DFT results

- monoclinic zirconia, Pt_Zr center, M_tot = 1 μ_B at q = +1, M_tot = 0 μ_B at q = 0: r²SCAN (remark: such values missed their lab check) effective phonon energy ħΩ in charge state +1, along the +1/0 configuration coordinate 40 meV, reorganization energy in charge state 0, from the optimized geometry of charge state +1 0.74 eV, Huang–Rhys factor S for relaxation in charge state 0 from the geometry of charge state +1 14, effective phonon energy ħΩ in charge state 0, along the +1/0 configuration coordinate 44 meV, full width at half maximum of the emission band at 0 K for electron capture at charge +1 0.50 eV
- magnesium oxide (MgO) [Fm-3m], V_Mg center, M_tot = 4 μ_B at q = +2, M_tot = 3 μ_B at q = +1: HSE (remark: the spin is unsure; such values missed their lab check) effective phonon energy ħΩ in charge state +2, along the +2/+1 configuration coordinate 50 meV, reorganization energy in charge state +1, from the optimized geometry of charge state +2 0.92 eV, Huang–Rhys factor S for relaxation in charge state +1 from the geometry of charge state +2 13, effective phonon energy ħΩ in charge state +1, along the +2/+1 configuration coordinate 59 meV
- w-aluminum nitride, C_Al center, M_tot = 1 μ_B at q = +2, M_tot = 0 μ_B at q = +1: HISS (remark: one vibration describes it poorly; such values missed their lab check) effective phonon energy ħΩ in charge state +2, along the +2/+1 configuration coordinate 53 meV, Huang–Rhys factor S for relaxation in charge state +1 from the geometry of charge state +2 17, effective phonon energy ħΩ in charge state +1, along the +2/+1 configuration coordinate 81 meV, full width at half maximum of the emission band at 0 K for electron capture at charge +2 0.40 eV